DFT results

gas-phase ligand exchange between HfCl4 and BBr3 to form HfBrCl3 and BBr2Cl by ωB97M-V//ωB97X-D3(BJ) (remark: not checked against measurements) -> ΔHTS (298 K, singlet, step 2 of 2, vs. separated reactants) -2.4 kJ mol⁻¹
gallium mononitride, nitrogen monovacancy paired with a phosphorus atom occupying a nitrogen lattice site, net spin 0 μB at charge +3 and 1 μB at charge +2 by DFT (r2SCAN) (remark: one charge is never the lowest (negative U); one charge would lose its carrier to a band) -> generalised configuration coordinate offset ΔQ between the +3 and +2 charge states 4.06 amu^½ Å, largest atomic displacement between the +3 and +2 charge states 0.28 Å
Si–Ge bond cleavage in SiH(GeH3)(OH)-GeH3 (a cluster model of SiGe) by HF together with H3O⁺ in aqueous solution, 3 further explicit waters, etchant at 1 mol/L, its parts already together, associative path by ωB97M-V/C-PCM//B3LYP-D4 (remark: this method missed its lab check; the change with temperature is unreliable; ωB97M-V's barriers for Ge and SiGe are far above those from measured etch rates) -> per-bond log10 TST rate (rate in s⁻¹) for 1 M preassociated etchant at T = 80 °C -6.0
α-cristobalite SiO2(101) with 4.9 single silanols per nm², reaction Zr-O-H* + Zr(NMe2)4 → Zr-O-Zr(NMe2)3* + HNMe2 (next cycle's ligand exchange; following O-H* + ZrCl4 → O-ZrCl3* + HCl and then O-ZrCl3* + H2O → O-ZrCl2(OH)* + HCl and then O-ZrCl2(OH)* + H2O → O-ZrCl(OH)2* + HCl and then O-ZrCl(OH)2* + H2O → O-Zr(OH)3* + HCl; the grafted Zr is bonded to one O and one OH of the surface), 1.63 nm² cell by RPBE//r2SCAN+rVV10 (remark: not checked against measurements) -> pre-reaction adsorption energy (negative = energetically favorable) 0.19 eV, reaction energy with reactants and products at infinite separation -0.45 eV, E(separated products) − E(separated reactants) at the best site found -0.61 eV, energy change on going from infinitely separated reactants to surface-bound products, before any desorb -0.68 eV, energy cost of releasing the product molecule from the surface into the gas phase 0.24 eV
clean Ge(100)-p(2×2) with buckled dimers, surface Ge atom (bonded to 3 Ge, and to N of the adsorbate; 0.5 Å below the adsorbate-free surface's top heavy atom) beside the adsorbed product of the step NH3 → NH2* + H* (NH3 dissociates at a bond to H), coverage 0.78 per nm² by PBEsol ΔSCF on r2SCAN+rVV10 geometries (remark: a 3p hole stands in for the 3d one; the product may have lower forms) -> EB(Ge 3d5/2) (adsorbate-free surface E_vac = 0, calibrated to one experimental line) 34.05 eV, Ge 3d5/2 binding energy shift relative to the substrate peak 0.23 eV
hydroxylated α-Al2O3(0001) (5.1 terminal OH/nm², 5.1 bridging OH/nm²), N atom (bonded to 2 C, and to Al of the surface) of intact adsorbed pyridine, coverage 0.73 per nm² by HSE06 ΔSCF on r2SCAN+rVV10 geometries (remark: not checked against measurements; a bond of the surface opens) -> ΔEB(N 1s) vs. N bonded to 2 C in the free pyridine molecule 1.73 eV
niobium(III) nitride (P-6m2), beryllium diffusion by exchange with a vacancy, on Nb's site, paired with a vacancy of Nb by RPBE on r2SCAN geometries (remark: not checked against measurements; activation energies built on it missed their lab check) -> barrier to migration parallel to the (001) plane 2.55 eV, upper limit on the migration energy for diffusion in all three dimensions 2.60 eV, maximum saddle-point energy of the dopant-moving jumps, with the lowest dopant–vacancy pair as zero 0.74 eV
β-Si3N4(0001) with 6.0 NH2 and 6.0 NH per nm², band of the symmetric Si-N stretch of NH bonded to two Si (mixed with the symmetric Si-O stretch of O bonded to C and Si; one mode per cell) at the reacting site after the step N-H* + SiPh(OMe)3 → N-SiPh(OMe)2* + MeOH, 1.5 nm² cell by DFT (PBEsol) (remark: such values missed their lab check in r2SCAN+rVV10; the product may have lower forms) -> harmonic normal-mode frequency 780 1/cm
amorphous In-Ga-Zn-O (In:Ga:Zn = 1:2:1), In atom (bonded to 6 O; 3.88 Å from the defect) at an O vacancy holding one H (charge +1; as H on metal; the missing O was bonded to 1 In and 2 Ga; nearest metals Ga at 1.7 Å, In at 2.7 Å, Ga at 2.9 Å, Ga at 3.0 Å and Zn at 3.1 Å) by DFT (r2SCAN) (remark: such values missed their lab check, which had only other elements; a learned potential made the glass) -> C_Q(¹¹⁵In) -124 MHz, quadrupolar asymmetry parameter ηQ 0.34
reaction SiCl4* → SiCl3* + Cl* on Si-terminated IrSi(011) (axes b < a < c) precovered with 7.6 Cl per nm², 1.57 nm² cell by harmonic transition-state theory on RPBE//rev-vdW-DF2 (remark: the barrier may be too high, as the path starts above the reactants' lowest state; the layer rearranges into a higher form than its reference, and a lower one may exist; may be too fast, as any rise to the separated fragments isn't counted) -> log10 of the reactive sticking coefficient at 300 °C, neglecting site blocking by the layer -40.5
Y,Nb-codoped polar orthorhombic ZrO2 (Pca2₁) with 6.25% Y and 6.25% Nb on the cation sites, (001) film at +2% biaxial strain, one quasi-random Zr28Y2Nb2O64 cell, uniform polarization reversal through the tetragonal structure by HSE06 on r2SCAN+rVV10 geometries (remark: the band's highest image may be no saddle; the tetragonal structure is no minimum here, so the path may pass by others) -> calculated band gap (at the transition state) 4.91 eV
Zr(N(CH3)2)3Cp adsorbed on Si-terminated ZrSi2(021) (axes c < a < b) by r2SCAN+rVV10//rev-vdW-DF2 (remark: the same calculation in rev-vdW-DF2 missed its lab check) -> formation energy relative to gas-phase Zr(N(CH3)2)3Cp -1.52 eV, formation energy w.r.t. Zr(s) + CH4(g) + NH3(g) + H2(g) 8.90 eV